Ir4Pt2NiRhAl4 (space group I4mm) was studied in PET-OMat-S (machine-learned potential), where its formation enthalpy equals -0.57 eV atom⁻¹. AsBi3Ga4 (space group P-43m) was studied in OFR2, where its formation enthalpy equals -0.05 eV atom⁻¹.